{"formula": "Th3CeO8", "sg": "Pm-3m, #221", "xc": "HSE06", "computed minimum direct energy gap [eV]": 3.53, "computed band gap with SOC [eV]": 3.33, "computed smallest same-k valence-to-conduction gap with SOC [eV]": 3.35}
{"formula": "ordered Rb0.5Li0.5TbS2", "sg": "Cmcm, #63", "xc": "HSE06", "remark": "4f levels left out", "computed minimum direct energy gap [eV]": 2.86}
{"formula": "Cu2MgTiSe4", "sg": "I-42m", "xc": "HSE06", "computed minimum direct energy gap [eV]": 1.76, "computed band gap with SOC [eV]": 1.73}
{"formula": "Co3V2MgSb3", "sg": "Cc, #9", "xc": "r²SCAN", "computed minimum direct energy gap [eV]": 0.84, "computed band gap with SOC [eV]": 0.81}
{"formula": "Pb3BaO4", "sg": "P-62c, #190", "xc": "HSE06", "computed minimum direct energy gap [eV]": 2.92, "computed band gap with SOC [eV]": 2.85, "computed smallest same-k valence-to-conduction gap with SOC [eV]": 2.85}
{"formula": "GaIn2BiI6", "sg": "R3, #146", "xc": "r²SCAN+rVV10", "computed minimum direct energy gap [eV]": 1.17, "computed band gap with SOC [eV]": 0.30}
{"formula": "KEu2Si4O10F", "sg": "P21/c", "xc": "HSE06", "computed minimum direct energy gap [eV]": 2.05}
{"formula": "RhBaCsH6", "sg": "F-43m, #216", "xc": "HSE06", "computed minimum direct energy gap [eV]": 4.02, "computed band gap with SOC [eV]": 3.99, "computed smallest same-k valence-to-conduction gap with SOC [eV]": 3.99}
{"formula": "WTl2I2Cl4", "sg": "C2/m, #12", "xc": "HSE06", "computed minimum direct energy gap [eV]": 1.35}
{"formula": "C18H16O3", "sg": "P-1", "xc": "HSE06", "computed minimum direct energy gap [eV]": 4.21, "computed band gap with SOC [eV]": 4.20}
{"formula": "Rb2SiOSe2", "sg": "C2/m, #12", "xc": "HSE06", "computed minimum direct energy gap [eV]": 3.93, "computed band gap with SOC [eV]": 3.74}
{"formula": "BaTe3O7", "sg": "P2_1/c, #14", "xc": "HSE06", "computed minimum direct energy gap [eV]": 4.45, "computed band gap with SOC [eV]": 4.40, "computed smallest same-k valence-to-conduction gap with SOC [eV]": 4.43}